Computed values

bare molybdenum(110), reaction Mo(cht)(CO)3 → Mo(cht)(CO)3* (between the inhibitors; Mo(cht)(CO)3 = tricarbonyl(cycloheptatriene)molybdenum) at a full inhibitor layer of bis(dimethylamino)dimethylsilane (bound by SiMe2(NMe2)2 → SiC6H17N2* + ½ H2; 2.0 per nm²), 1.54 nm² cell; rev-vdW-DF2//r2SCAN+rVV10 (remark: not checked against measurements; the inhibitors move aside, over an unknown barrier); reaction energy (from the separated reactants to the adsorbed products): -2.34 eV
gaseous ZnH(NEtMe), name: (ethylmethylamido)hydridozinc; ωB97M-V//ωB97X-D3(BJ) (remark: not checked against measurements; the ion is at best metastable); adiabatic electron affinity: -0.31 eV; anion vertical detachment energy: 0.51 eV
zinc–gold neutral-atom pair in isolation, lowest electronic state found, relative to the separate atoms; scalar-relativistic r2SCAN (remark: not checked against measurements); interaction energy (0.8 Å apart): 484.5 eV; interaction energy (0.9 Å apart): 296.5 eV; interaction energy (1 Å apart): 186.1 eV; interaction energy (1.1 Å apart): 118.4 eV; interaction energy (1.2 Å apart): 75.08 eV; interaction energy (1.3 Å apart): 47.21 eV
amorphous indium gallium oxide with an atomic In:Ga ratio of 2:1, O atom (of a hydroxyl; neighbours In at 2.17 Å (which has 6 O), In at 2.19 Å (6 O), In at 2.24 Å (6 O); H at 1.013 Å; 1.01 Å from the defect) at interstitial H (charge +1; as a hydroxyl; nearest metals In at 2.4 Å, In at 2.6 Å, In at 2.7 Å, In at 2.7 Å and Ga at 2.9 Å); HSE06 on r2SCAN geometries (remark: such values missed their lab check; a learned potential made the glass; the sign means little, as η is near 1); quadrupole coupling C_Q of ¹⁷O: -3.35 MHz; field-gradient asymmetry η: 0.90
bare ruthenium(0001), reaction Hf(OtBu)4 → C16H35HfO4* + H* (by C-H scission; Hf(OtBu)4 = tetrakis(tert-butoxo)hafnium) at a full inhibitor layer of 3-hexyne (bound by hexyne → C6H9* + ½ H2; 3.2 per nm²), 1.57 nm² cell, gas at 10 Pa; transition-state theory on rev-vdW-DF2//r2SCAN+rVV10 (remark: not checked against measurements; an unconfirmed saddle; the inhibitors move aside, over an unknown barrier; with estimated vibrations); Arrhenius activation energy of the reaction from the adsorbed state (250 °C): 2.29 eV; log10 of the rate constant of the reaction from the adsorbed state in s⁻¹ (250 °C): -10.7; log10 of the reverse rate constant in s⁻¹ (250 °C): 5.3; log10 of the reaction probability per collision (250 °C): -24.4
missing O atom near the interface of noncrystalline Al2O3 with the β-Ga2O3(-201) surface, 1.9 Å into the amorphous Al2O3 from interface 2, at a site bonded to 3 Al, Fermi level at the VBM of β-Ga2O3, against O2 molecules; HISS (remark: one site in one model; not checked against measurements); formation energy (charge +1): 2.37 eV; formation energy (charge 0): 7.21 eV
hydroxylated monoclinic ZrO2(-111), with 4.5 bridging OH per nm², C atom (in C6H17N2OZr; bonded to 2 H, N and C; one of 2 alike) of the adsorbed product of the step O-Zr(NEtMe)3* + H2O → O-Zr(NEtMe)2(OH)* + HNEtMe (earlier: Zr(NEtMe)4 binds at O-H and loses NEtMe as HNEtMe), coverage 0.75 per nm²; PBEsol ΔSCF on r2SCAN+rVV10 geometries (remark: not checked against measurements; the product may have lower forms); core-level C 1s binding-energy shift (relative to C bonded to 2 H, N and C in gaseous Zr(NEtMe)4): -0.29 eV
rutile GeO2 [P4_2/mnm, no. 136], substitutional nickel impurity at the germanium site (Ni_Ge), in its lowest form at each charge; HSE06 (remark: the supercell may bias an open shell's anisotropy; not checked against measurements); slope of the formation energy with tensile biaxial strain in the (001) plane (charge -2, Fermi level at the valence band top): -125 meV/%; slope of the formation energy with tensile strain under uniaxial stress along [100] (charge -2, Fermi level at the valence band top): -34 meV/%
amorphous gallium zinc oxide with an atomic Ga:Zn ratio of 5:1, O atom (bonded to 2 Ga and 1 Zn; 3.70 Å from the defect) at an O vacancy holding one H (charge -1; as H on metal; the missing O was bonded to 2 Ga and 2 Zn; nearest metals Ga at 1.4 Å, Ga at 1.7 Å, Ga at 2.1 Å, Ga at 3.0 Å and Ga at 3.6 Å); r²SCAN (remark: such values missed their lab check; a learned potential made the glass; metals trap two of the electrons, and in HSE06 such forms are almost never as stable as charge +1); quadrupole coupling C_Q of ¹⁷O: 5.80 MHz; field-gradient asymmetry η: 0.48
zincblende AlSb, substitutional magnesium impurity at the aluminum site (Mg_Al), charge -1; GGA-PBEsol; distance from Mg to Sb (the 4 nearest Sb): 2.74 Å; stretching force constant between Mg and Sb (the 4 nearest Sb): 4.2 eV/Å²
4H-SiC [P6_3mc, no. 186], complex formed by interstitial carbon and the hydrogen interstitial (C_i–H_i), in its lowest form at each charge; DD-r2SCAN (remark: not checked against measurements); relaxation volume (charge -1, Fermi level at the valence band top): 13.8 Å³; relaxation volume (charge -1, Fermi level at the conduction band bottom): 13.3 Å³; slope of the formation energy with tensile biaxial strain in the (001) plane (charge -1, Fermi level at the valence band top): -453 meV/%; slope of the formation energy with tensile strain under uniaxial stress along [100] (charge -1, Fermi level at the valence band top, minimum over orientations): -221 meV/%; slope of the formation energy with tensile strain under uniaxial stress along [100] (charge -1, Fermi level at the valence band top, maximum over orientations): -136 meV/%
body-centered cubic Mo0.917Nb0.083 random alloy midway through 1/2[1-11] slip on the (110) plane, without segregation; r²SCAN (remark: not checked against measurements); generalized stacking fault energy: 1599 mJ/m²
substitutional Rh on the W site in amorphous Ta40W35Si25, mean over sites; RPBE on r2SCAN geometries (remark: not checked against measurements; a learned potential made the glass; only 2 sites gave a value; sites were chosen for an easy hop of the host's atom); binding energy to a neighbouring W vacancy (positive if they attract): 0.19 eV; barrier to hop into a neighbouring W vacancy: 1.10 eV; activation energy of the vacancy hop relative to W's own (barrier difference less binding): -0.52 eV
dissociation of MoOI3* into MoI3* and O* on Si-terminated hexagonal MoSi2(10-11); rev-vdW-DF2 (remark: this method puts whole depositions too far uphill; the surface itself rearranges); reaction energy (each species adsorbed separately): -0.13 eV
Al [Fm-3m, no. 225], Mo_Al-O_i pair, 108-site supercell, 2.19 Å apart, sharing no host neighbours, O beside 3 Al; RPBE on rescaled r2SCAN geometries (remark: not checked against measurements; takes r2SCAN's k-mesh correction, which is too large for this functional); binding energy (positive if they attract): -0.615 eV
AlV2C [P6_3/mmc, no. 194], ruthenium diffusing interstitially; RPBE on r2SCAN geometries (remark: not checked against measurements); migration barrier (within the (001) plane): 0.37 eV; upper bound on the migration barrier (in all three dimensions): 5.87 eV; solution energy at the highest saddle (against bulk Ru): 3.15 eV
C11b MoSi2(110)/TaN(111)/C11b MoSi2(110) junction with 3 atomic layers of Ta-terminated rock-salt TaN, listed from the bottom up, matched at 3:7:3 surface cells, strained by up to 3.3%, each crystal's close-packed rows turned from the last one's by 19° then 19°; RPBE (remark: the same calculation in r2SCAN missed its lab check; an idealized interface); work of adhesion (between the TaN and the upper MoSi2): 4.24 J/m²
bimolecular gas-phase exchange SiCl4 + AlI3 → SiCl3I + AlClI2; transition-state theory with Eckart tunneling on ωB97M-V//ωB97X-D3(BJ) (remark: not checked against measurements); log10 of the reaction probability per collision (100 °C, high-pressure limit): -16.0; log10 of the reaction probability per collision (200 °C, high-pressure limit): -13.8; log10 of the reaction probability per collision (300 °C, high-pressure limit): -12.4; log10 of the reaction probability per collision (400 °C, high-pressure limit): -11.4
reaction CHCHCHCHCHCHO* + O* → CHCHCHCHCHCO* + OH* on the Rh(111) surface; RPBE//rev-vdW-DF2 (remark: not checked against measurements); reaction energy (each species adsorbed separately): -0.07 eV
an isolated pair of neutral Ni and Au atoms, lowest electronic state found, relative to the separate atoms; scalar-relativistic MP2 (remark: not checked against measurements); interaction energy (1.5 Å apart): 15.03 eV; interaction energy (1.6 Å apart): 8.449 eV; interaction energy (1.8 Å apart): 1.296 eV; interaction energy (2 Å apart): -1.552 eV; interaction energy (2.2 Å apart): -2.469 eV
aminated m-HfO2(001) with 3.8 bridging NH2/nm² and 3.8 bridging OH/nm², C atom (bonded to 2 H, C and S) of intact adsorbed EtSH, coverage 0.95 per nm²; PBEsol ΔSCF on r2SCAN+rVV10 geometries (remark: its lab check passed, but had no case like this; the surface is metastable, as it has a lower form); core-level C 1s binding energy (from the vacuum level of the adsorbate-free surface, calibrated to one measured line): 290.62 eV
SiH3OC(CF3)(CHC(CF3)(O)) adsorbed on Ir(211); RPBE//rev-vdW-DF2 (remark: the same calculation in rev-vdW-DF2 missed its lab check; some starts fell apart, so it may be short-lived); adsorption energy (negative if bound): -0.75 eV; formation energy (against H2O(g), CH4(g), SiH4(g), HF(g) and H2(g)): 10.56 eV
vacancy-compensated Mg-doped Pca2₁ HfO2, Mg on 3.12% of cation sites and vacancies on 1.56% of O sites, clamped to the polar phase's (111) plane at +1% biaxial strain, in its own lowest orientation, one quasi-random Hf31MgO63 cell; HSE06 on r2SCAN+rVV10 geometries (remark: not checked against measurements); highest filled level relative to the polar Pca21 film's (aligned at the anions): 0.00 eV; lowest empty level relative to the polar Pca21 film's (aligned at the anions): 0.00 eV
amorphous InGaZnO4 of low density (4.75 g/cm³), Ga atom (neighbours O at 1.84, 1.86 and 1.87 Å; H at 1.57 Å; nearest metal Zn at 3.14 Å; 1.57 Å from the defect) at an O vacancy holding one H (charge -1; as H on metal; the missing O was bonded to 2 In, 1 Ga and 1 Zn; nearest metals Zn at 2.1 Å, Ga at 2.2 Å, In at 2.6 Å, Ga at 3.2 Å and In at 3.2 Å); HSE06 ΔSCF on r2SCAN geometries (remark: not checked against measurements; a learned potential made the glass; it may ionize in a larger cell; metals trap two of the electrons, and in HSE06 such forms are almost never as stable as charge +1; includes a lasting rearrangement of the glass; without the cell's charged background, about 0.2 eV higher per unit of positive charge); core-level Ga 2p binding-energy shift (relative to its element's mean in the defect-free film): -0.25 eV
cyclo[CH(SiH)CHCHCHCH] adsorbed on RuSi(110) (CsCl structure) with mixed Ru/Si termination; optB88-vdW//rev-vdW-DF2 (remark: the same calculation in rev-vdW-DF2 missed its lab check); formation energy (against SiH4(g), CH4(g) and H2(g)): 4.35 eV
α-cristobalite SiO2(101) with 4.9 single silanols per nm², band of the C-H stretch of CH bonded to two C and Ru (5 modes per cell) at the reacting site after the step O-H* + RuCp2 → O-Ru(C5H5)* + CpH, 1.6 nm² cell; GGA-PBEsol (remark: not checked against measurements; the product may have lower forms; rough, from few k-points); infrared intensity (per cell, summed over both in-plane directions): 13 km/mol
6-layer stack of BN in Ab Bc Ca Ab Bc Ca stacking, sites lettered from the bottom, anions in capitals; r2SCAN+rVV10 (remark: not checked against measurements); share of the valence band maximum on layer 6 from the bottom: 0.00 %; conduction band minimum relative to the vacuum above (at M): -1.073 eV; share of the conduction band minimum on layer 1 from the bottom: 0.00 %; share of the conduction band minimum on layer 2 from the bottom: 2 %; share of the conduction band minimum on layer 3 from the bottom: 9 %; share of the conduction band minimum on layer 4 from the bottom: 24 %
(2×1)-reconstructed Ge(100) surface with each dimer capped by one OH and one H and all OH on the same side of the row, band of the Ge-O stretch of OH bonded to Ge (one mode per cell) at the reacting site after the step O-H* + Hf(NMe2)4 → O-Hf(NMe2)3* + HNMe2, 1.3 nm² cell; GGA-PBEsol (remark: not checked against measurements; the product may have lower forms; rough, from few k-points); infrared intensity (per cell, summed over both in-plane directions): 22 km/mol
Be-Sn co-doped wurtzite GaN with 25% Be and 25% Sn on the cation sites, stress-free, one quasi-random Ga24Be12Sn12N48 cell; GGA-PBEsol (remark: not checked against measurements); electromechanical coupling kt²: 2.8 %
ZnO (wurtzite), Be content 25% of cation sites, (0001) film at +3% biaxial strain, one quasi-random Zn36Be12O48 cell; r2SCAN+rVV10 (remark: not checked against measurements); lattice constant a: 3.181 Å; lattice constant c: 4.832 Å
gaseous GeEt2, name: diethylgermanium; ωB97X-D3(BJ); zero-point energy: 3.515 eV
rutile TiO2 with 1 Ti replaced by Si in a supercell of 8 formula units, (001) film at -2% biaxial strain, space group C2/m, the ideal rutile cell's axes a ≤ b; LDA (remark: the same calculation in PBEsol on the r2SCAN+rVV10 structure missed its lab check); optical permittivity along a: 6.99; optical permittivity along b: 6.99; optical permittivity along c: 8.02